First-principles data

- CuAu-I ordered InGaAs2 (P-4m2), S on As's site next to a vacancy of In, In and Ga in alternate (001) planes (the real alloy is mostly random), charge -2, Cs symmetry: PBEsol at r2SCAN's lattice mean distance from S to 2 Ga neighbours (for the defect's S, 64-site cell, one k-point) 2.406 Å